## La2Pd2In [P4/mbm, #127]
PBEsol results
elastic stiffness constant C33: 110.0 GPa
elastic stiffness constant C44: 38.70 GPa
Voigt-Reuss-Hill Poisson ratio ν_VRH: 0.335
longitudinal sound speed in the polycrystalline material: 3.771 km s⁻¹
aggregate shear-wave velocity V_S: 1.877 km s⁻¹
Debye temperature from elastic constants: 217.8 K

## TiRu4Al3 [Fmmm, #69]
BEEF-vdW results
remark: doubtful: the average over energy may be far from the value at the Fermi level itself, and can even change the other way
N(E) within ~0.4 eV of E_F: 0.686 states/eV per atom

## HfTi2S6 [P-31m]
HSE06+D3(BJ) results
calculated direct gap E_g,dir: 1.603 eV

## TaW7 [Immm, #71]
GAM results
N(E) within ~0.2 eV of E_F: 0.302 states/eV per atom

## NaLiTa2O6 [R3, #146], R3 ordering, 23% unlike pairs
r²SCAN results
average volume per atom: 12.3 A^3/atom

## Ta3Mn2Ag [P4/mmm, #123]
rev-vdW-DF2 results
calculated band gap: 0.00 eV

## C5H7N11O6 [P-1, #2], pressurized to 0.5 GPa
rVV10 results
remark: doubtful
directionally averaged hole effective mass (harmonic mean): 4.612 m0

## CeRu2CP [Cmcm, #63], (001) biaxial strain, ε = +1.5%
r²SCAN results
strain energy: 6.886 meV/atom
avg. in-plane stress (+ = tension): 4.916 GPa

## Zn2Hg2SSe3 [P3m1, #156], (0001) biaxial strain, ε = +2.4%
r²SCAN+rVV10 results
calculated direct gap E_g,dir: 0.244 eV

## InSc3N4 [R3m], +3.6% biaxial strain in the (0001) plane
r²SCAN results
directionally averaged hole effective mass (harmonic mean): 0.696 m0
avg. in-plane stress (+ = tension): 8.837 GPa

## tetragonal PbTiO3 [P4mm]
r²SCAN+SOC results
directionally averaged hole effective mass (harmonic mean): 0.542 m0

## C24H15F6O8PSe8 [P-1, #2]
ωB97X results
remark: doubtful
calculated band gap: 3.25 eV